Na$_{3}$U$_{4}$O$_{12}$ (sodium uranium oxide) (#204), (310) surface plane; r²SCAN; specific surface energy: 1.07 J/m²
TiRhSn (F-43m), (311) surface; r²SCAN; specific surface energy: 1.33 J/m²
V$_{6}$PdGa intermetallic (#200), (201) surface plane; r²SCAN; specific surface energy: 2.48 J/m²
MgSeO3 (C2/c), (201) surface; r²SCAN (remark: perhaps lowered by a distortion); specific surface energy: 0.52 J/m²
AgCu$_{2}$PSe$_{4}$ (#121), (001) surface plane; r²SCAN+rVV10; specific surface energy: 0.45 J/m²
ordered ZnGe$_{0.5}$Si$_{0.5}$P$_{2}$ (#82), (101) surface plane; r²SCAN; specific surface energy: 1.00 J/m²
BaPt intermetallic (#194), (10-12) surface plane; r²SCAN; specific surface energy: 0.69 J/m²
Ni$_{5}$O$_{6}$ (nickel oxide) (#12), (131) surface plane; r²SCAN; specific surface energy: 1.06 J/m²
ordered CdGeAs$_{0.5}$P$_{1.5}$ (#5), (40-1) surface plane; r²SCAN; specific surface energy: 0.73 J/m²
Ti2GaN (P63/mmc), (10-10) surface; r²SCAN; specific surface energy: 1.76 J/m²
CuPdTe$_{4}$ (copper palladium telluride) (#10), (011) surface plane; r²SCAN+rVV10 (remark: perhaps lowered by a distortion); specific surface energy: 0.49 J/m²
Nd$_{2}$HgO$_{4}$ (neodymium mercury oxide) (#12), (001) surface plane; r²SCAN; specific surface energy: 0.59 J/m²
Zr2Zn3Ga (R-3m), (10-11) surface; r²SCAN; specific surface energy: 1.71 J/m²
Nb5Si3 (I4/mcm), (102) surface; r²SCAN; specific surface energy: 2.55 J/m²
K6Na3AlSb4 (P63/mmc), (10-11) surface; r²SCAN+rVV10 (remark: may be polar); specific surface energy: 0.43 J/m²
CuInSnS4 (P4122), (101) surface; r²SCAN (remark: may be polar); specific surface energy: 0.54 J/m²